DFT results

Formula	Symmetry	Theory	Enthalpy of formation [eV atom⁻¹]
Cs3BiF6	Fm-3m	r²SCAN+rVV10	-2.82
Ra2MgCl6	I4/m	r²SCAN+rVV10	-2.72
YNb2Rh2	I4/mmm	DFT-PBEsol	-0.44
Ge3Cl4F4	C2	r²SCAN+rVV10	-1.70